Simulation summary

chlorine-for-selenium substitution paired with a neighbouring selenium vacancy within the same selenium sublayer of free-standing 1L 2H-WSe2; rev-vdW-DF2 (remark: a lower bound, as the guest's own compounds aren't counted; not checked against measurements); E_form of the neutral defect, W-rich, Cl reference: Cl2 gas 1.79 eV; E_form of the neutral defect, Se-rich, Cl reference: Cl2 gas 3.27 eV